Within SCAN, Nb substituting for Zn in rock-salt ZnO (Fm-3m) (1 in 16) (remark: doubtful: the moment doesn't fit the electron count, so bands are partly filled on this k-mesh) is found to have a total spin magnetic moment of the cell of 2.132 μB and a max. atomic spin moment m$_{s}$ of 1.681 μB. Within HSE06, the point defect Te$_\text{Bi}$ in tetragonal K$_{2}$Ca$_{2}$SbBi (No. 99) (1 in 4) (remark: doubtful) is found to have a total spin magnetic moment of the cell of 0.000 μB and a max. atomic spin moment m$_{s}$ of 0.000 μB. Within r2SCAN+D3(BJ)-ATM, Bi substituting for Te (site 2 of 3) in Cd2Zn2SeTe3 (P3m1) (1 in 12) (remark: doubtful: the moment doesn't fit the electron count, so bands are partly filled on this k-mesh) is found to have a total spin magnetic moment of the cell of 0.778 μB and a max. atomic spin moment m$_{s}$ of 0.193 μB. Within HLE16, a neutral Cs vacancy (next to 4 Cs, 3 Cu, 4 Rb and 3 Sb) in Cs3Rb2CuSb2 (R-3m) (32-atom cell) is found to have a total spin magnetic moment of the cell of 0.999 μB and a max. atomic spin moment m$_{s}$ of 0.098 μB. The neutral point defect v$_\text{Sb}$ (next to 1 Ga and 3 In) in rhombohedral Ga$_{3}$InP$_{2}$Sb$_{2}$ (No. 160) (32-atom cell) was studied in PBEsol (remark: doubtful: the moment doesn't fit the electron count, so bands are partly filled on this k-mesh), where its total spin magnetic moment of the cell equals 0.652 μB and its max. atomic spin moment m$_{s}$ equals 0.071 μB. In substituting for Sn (site 1 of 3) in Sn3Ge11Si2 (P3m1) (1 in 9) was studied in HSE06 (remark: doubtful), where its total spin magnetic moment of the cell equals 0.500 μB and its max. atomic spin moment m$_{s}$ equals 0.033 μB. Mn substituting for Rh in IrRh2Pt (P4/mmm) (1 in 16) was studied in HISS (remark: doubtful), where its total spin magnetic moment of the cell equals 2.341 μB. Within r2SCAN, the point defect Se$_\text{P}$ in hexagonal Ca$_{3}$BPO$_{3}$ (No. 194) (1 in 6) (remark: doubtful: the moment doesn't fit the electron count, so bands are partly filled on this k-mesh) is found to have a total spin magnetic moment of the cell of 0.889 μB and a max. atomic spin moment m$_{s}$ of 0.026 μB.